orthorhombic Cs₂HfO₃ (Cmcm, #63)
functional: DFT-PBE
volume per atom: 22.2 A^3/atom